Computed values

At the optB88-vdW//rev-vdW-DF2 level, CH2NH(a) → CHNH(a) + H(a) on the Al-terminated (100) face of NiAl (remark: not checked against measurements) shows an energy of reaction with all species adsorbed separately of -0.30 eV.
According to optB88-vdW//rev-vdW-DF2, the reaction cyclo[CCCHCH(O)CHCH]* + O* → cyclo[CCCHCCH(O)CH]* + OH* on Ir(100) (remark: not checked against measurements) has an energy of reaction with all species adsorbed separately of 1.00 eV.